Calculated properties

With HSE, we obtain for neutral v(Ba) in BaPt2Sb2 in C2/m, No. 12 (40-atom host supercell) an electronic DOS in a window of about ±0.4 eV centered on the Fermi energy of 0.422 states/eV per atom. Calculations on In(W) in WB (tungsten monoboride) in C2/c, No. 15 (1 of 14 replaced) with GAM yield an electronic DOS in a window of about ±0.4 eV centered on the Fermi energy of 0.376 states/eV per atom. Calculations on N2Sc2Zr in R-3m, No. 166 with HSE yield an electronic DOS in a window of about ±0.4 eV centered on the Fermi energy of 0.403 states/eV per atom. With GGA-PBEsol, we obtain for neutral v(Pt) (site 3 of 4) in Pt4SbSrZn in P-1, No. 2 (42-atom host supercell) an electronic DOS in a window of about ±0.4 eV centered on the Fermi energy of 0.366 states/eV per atom.